Simulation summary

AlCaN₃Sn [No. 26]; HSE06 hybrid DFT; computed smallest direct band-gap energy Eg,dir: 2.60 eV; ρ: 4.49 g/cm3
LaP₂Rh₂ [No. 139]; r2SCAN meta-GGA (remark: the magnetic order is undecided); total magnetic moment per atom: 0.0 μ_B/atom
Ba₃O₉Y₄ [No. 146]; r2SCAN meta-GGA; bulk modulus B0: 112 GPa
BaILiTe [No. 164]; HSE06 hybrid DFT; computed smallest direct band-gap energy Eg,dir: 3.71 eV
CsTe₂Y [No. 166]; HSE06 hybrid DFT; computed smallest direct band-gap energy Eg,dir: 2.75 eV; computed SOC-corrected band gap: 1.63 eV
GeSi3H4 [Pm]; r2SCAN meta-GGA; ρ: 1.90 g/cm3; cohesive energy of the solid: 3.35 eV per atom
Fe₅Ge₃Mn [No. 162], (0001) surface plane; RPBE; adsorption energy of intact N₂ (RPBE): -0.29 eV
C49 Si₂Zr, (021) surface plane; r2SCAN meta-GGA; workfunction: 4.8 eV; vs measured: Si2Zr (Cmcm): work function 3.9 eV (approximate mid-value of reported values)